PET-MAD-S 1.6 (machine-learned potential) run on YPb2 intermetallic (Cmcm), (100) biaxial strain, ε = +0.75% finished: E(ε) − E(0) = 0.731 meV per atom, average in-plane stress (tensile positive) = 0.537 GPa